Calculated properties

Within r2SCAN, monoclinic SbO2F [C2/c, no. 15] is found to have a net magnetization of 0.00 μB/atom.
Within r2SCAN, orthorhombic Ca2CoO4 [Fddd, no. 70] is found to have a net magnetization of 0.00 μB/atom.
monoclinic CaIrO3F [Pc, no. 7] was studied in r2SCAN, where its net magnetization equals 0.00 μB/atom.
Within r2SCAN, trigonal Mg3TaO5 [P3, no. 143] is found to have a net magnetization of 0.00 μB/atom.